{"compound": "NaTlTiCl₆", "space_group": "P312, #149", "method": "r2SCAN+rVV10", "calculated min. direct gap (incl. SOC) [eV]": 1.74}
{"compound": "Li₃Ca₂TaS₆", "space_group": "C2/m, #12", "method": "r²SCAN", "calculated min. direct gap (incl. SOC) [eV]": 1.89}
{"compound": "P2TeS6", "space_group": "R3", "method": "r2SCAN+rVV10", "calculated min. direct gap (incl. SOC) [eV]": 1.77}
{"compound": "LiAcOBr₂", "space_group": "P4/nmm, #129", "method": "r²SCAN", "calculated min. direct gap (incl. SOC) [eV]": 4.49}
{"compound": "Rb₄KReO₆", "space_group": "C2/m, #12", "method": "r²SCAN", "calculated min. direct gap (incl. SOC) [eV]": 2.72}
{"compound": "LiAgThTe3", "space_group": "Cmcm", "method": "r2SCAN+rVV10", "calculated min. direct gap (incl. SOC) [eV]": 1.07}
{"compound": "CaBi₂O₄", "space_group": "R-3m, #166", "method": "r2SCAN+rVV10", "calculated min. direct gap (incl. SOC) [eV]": 2.71}
{"compound": "Cs2KGaI4", "space_group": "P2/m", "method": "r2SCAN+rVV10", "calculated min. direct gap (incl. SOC) [eV]": 3.39}
{"compound": "Tl₅YBr₈", "space_group": "P1, #1", "method": "r2SCAN+rVV10", "calculated min. direct gap (incl. SOC) [eV]": 3.02}
{"compound": "LiCeBiS₄", "space_group": "Imma, #74", "method": "r2SCAN+rVV10", "calculated min. direct gap (incl. SOC) [eV]": 0.75}
{"compound": "CaU₂O₇", "space_group": "R-3m, #166", "method": "r²SCAN", "calculated min. direct gap (incl. SOC) [eV]": 2.21}
{"compound": "Sr₃Te₄O₁₁", "space_group": "P-1, #2", "method": "r²SCAN", "calculated min. direct gap (incl. SOC) [eV]": 3.64}
{"compound": "ordered Hf₀.₅Ti₀.₅S₂", "space_group": "C2/m, #12", "method": "r2SCAN+rVV10", "calculated min. direct gap (incl. SOC) [eV]": 0.53}
{"compound": "CsNa3Pb4Br12", "space_group": "Im-3", "method": "r2SCAN+rVV10", "calculated min. direct gap (incl. SOC) [eV]": 1.71}
{"compound": "La₃SbS₆", "space_group": "Cmc2₁, #36", "method": "r2SCAN+rVV10", "calculated min. direct gap (incl. SOC) [eV]": 1.63}
{"compound": "Y₂MgHfO₆", "space_group": "P2₁/c, #14", "method": "r²SCAN", "calculated min. direct gap (incl. SOC) [eV]": 5.57}
{"compound": "Ra₃TiS₅", "space_group": "I4/mcm, #140", "method": "r2SCAN+rVV10", "calculated min. direct gap (incl. SOC) [eV]": 1.87}
{"compound": "Ac₃Mg₂TaO₉", "space_group": "P-3m1, #164", "method": "r²SCAN", "calculated min. direct gap (incl. SOC) [eV]": 3.86}
{"compound": "Pb₂TiO(AsO₄)₂", "space_group": "P2₁/c, #14", "method": "r²SCAN", "calculated min. direct gap (incl. SOC) [eV]": 2.92}
{"compound": "Hf₂ZrPd₄Sb₄", "space_group": "I-42m, #121", "method": "r²SCAN", "calculated min. direct gap (incl. SOC) [eV]": 1.03}
{"compound": "KMgInI₄", "space_group": "P2₁/m, #11", "method": "r2SCAN+rVV10", "calculated min. direct gap (incl. SOC) [eV]": 3.44}
{"compound": "K₂CaThS₄", "space_group": "P2/m, #10", "method": "r2SCAN+rVV10", "calculated min. direct gap (incl. SOC) [eV]": 2.74}
{"compound": "RbKSr₂Bi₂", "space_group": "P4mm, #99", "method": "r2SCAN+rVV10", "calculated min. direct gap (incl. SOC) [eV]": 0.75}
{"compound": "KGeSb", "space_group": "R3m, #160", "method": "r2SCAN+rVV10", "calculated min. direct gap (incl. SOC) [eV]": 0.61}